First-principles data

Calculations on cubic GaIrCoMn [F-43m] with r²SCAN yield a unscreened plasma energy of free electrons of 3.96 eV, a lowest plasmon of 15.43 eV, a sunlight absorbed by an opaque piece of 47 %, a daylight through a 10 nm film of 19 % and a mean interband ε2 from 800 to 2500 nm of 21.

With r²SCAN, we obtain for tetragonal ZnNi3Ca2Si4 [P-4m2] a plasma frequency of 5.18 eV, a rms Fermi velocity of 6.09 ×10⁵ m/s, a resistivity times mean free path of 11.6 ×10⁻¹⁶ Ω m², a lowest plasma frequency of 4.03 eV, a highest plasma frequency of 5.67 eV and a resistivity times mean free path along best axis of 9.76 ×10⁻¹⁶ Ω m².

Calculations on orthorhombic PdIrZr4 [Cmmm] with r²SCAN yield a width of hyperbolic range of 0.00 eV and a mean interband ε2 from 800 to 2500 nm of 46.

Calculations on Y3PdZn [Fmmm] with r²SCAN yield a volume of 24.4 Å³/atom.

With r2SCAN+rVV10, we obtain for triclinic Fe2Rb4S5 [P-1] a nearest neighbours (Fe–S) of 2.21 Å and a nearest neighbours (Rb–S) of 3.14 Å.

With HSE, we obtain for trigonal MgGeWO6 [P-31c] a theoretical band gap of 3.92 eV.

Calculations on AgSn2Sb3 [Cc] with r2SCAN+rVV10 yield a mean Bader basin volume (Ag) of 26.5 Å³, a mean Bader basin volume (Sn) of 31.2 Å³ and a mean Bader basin volume (Sb) of 37.5 Å³.

Calculations on tetragonal ZrCaSb [P4/nmm] with r2SCAN+rVV10 yield an elastic constant (C11) of 110 GPa, an elastic constant (C12) of 61.6 GPa, an elastic constant (C13) of 32.7 GPa, an elastic constant (C33) of 123 GPa, an elastic constant (C44) of 37.9 GPa and an elastic constant (C66) of 55.7 GPa.

Calculations on rhombohedral Co2Fr3Br8 [R-3m] with r2SCAN+U+rVV10 yield a states at the Fermi level per eV per atom of its element (Co 3d) of 0.52 and a states at the Fermi level per eV per atom of its element (Br 4p) of 0.92.

Calculations on rhombohedral AmCs2Te3O12 [R-3m] with r²SCAN yield an electrons per atom (filled shells, Te 5s) of 0.7, a band centre from the valence band top (filled shells, Te 5s) of -10.48 eV, an electrons per atom (filled shells, Te 5p) of 1.2, a band centre from the valence band top (filled shells, Te 5p) of -6.45 eV, an electrons per atom (filled shells, O 2p) of 5.0 and a band centre from the valence band top (filled shells, O 2p) of -3.12 eV.

Calculations on tetragonal GaNi2LaSb [P4/nmm] with r²SCAN yield a resistivity times mean free path along worst axis of 27.1 ×10⁻¹⁶ Ω m².

Calculations on TlSrLaBr6 [P-31c] with r2SCAN+rVV10 yield an electrons per atom (filled shells, Br 4p) of 5.5 and a band centre from the valence band top (filled shells, Br 4p) of -1.62 eV.